Computed values

Ag at the [1-210](20-21) STGB in hcp Ru (tilt axis [1-210], boundary plane (20-21)), most compressed Ru substitutional site, solute coverage 1/0.72 nm⁻²
functional: r2SCAN
remark: this method missed its lab check
E_seg vs. substitutional solute in bulk Ru (E_seg < 0: segregation favored): -0.22 eV